First-principles data

| Formula | Case | Functional | Remark | Recoil energy threshold [eV] | Ratio of threshold recoil energy to frozen-atom removal energy |
|---|---|---|---|---|---|
| 2×1 reconstructed (100) face of silicon with one OH and one hydrogen per dimer in a same-side arrangement along the row, after 3.4 OH groups per square nanometer are swapped for chlorine | recoil ejection of SiCl from the surface, whole SiCl group kicked along the outward surface normal, 3 Si–Si bonds to the surface, group's Si atom 1.95 Å below the topmost atom, 1.18 nm² cell, 0 K | r²SCAN molecular dynamics | this method missed its lab check on differences between elements' cohesive energies; the threshold for a recoil of one of its atoms alone could be quite different | 9.74 | 1.55 |